| Compound | Symmetry | Case | Functional | Remark | Result |
|---|---|---|---|---|---|
| cubic Zn$_{4}$SeS$_{3}$ | P$\bar{4}$3m, no. 215 | substitutional boron on the zinc site, ordered phase of the alloy | HSE06 | a charge may not be stable; the host's gap may be too narrow; this method missed its lab check | transition level above valence band (0/-1) 3.03 eV; transition level below conduction band (0/-1) 0.00 eV |
| α-quartz silica | - | Hf_{Si}-N_{O}, global-minimum configuration found for each charge state | DD-r2SCAN | its two charges lie on unlike sites or axes; not checked against measurements | transition level above valence band (+2/+1) 2.69 eV |
| monoclinic hafnium oxide | - | Ba_{Hf}-F_{O}, on O bonded to 3 Hf at 2.08 Å on average, magnetization 1 μB per cell at charge 0 and 0 μB per cell at charge -1 | DD-r2SCAN | one charge is never the lowest (negative U) | transition level above valence band (0/-1) 1.83 eV; transition level below conduction band (0/-1) 4.75 eV |
| hexagonal La2O3 | P-3m1 | Ni on La's site, net spin 5 μB at charge +2 and 4 μB at charge +1 | r2SCAN | the same atoms are lower as another defect; the spin is unsure; the host itself traps this carrier about as well; this method missed its lab check | transition level above valence band (+2/+1) 0.06 eV; transition level below conduction band (+2/+1) 4.16 eV |